1. ordered Zr5Mo0.5W0.5 in P-1: SG4 (remark: doubtful: it includes the strain energy of another functional's geometry) energy of mixing from Zr5Mo and Zr5W in the C2/m structure 0.238 meV/atom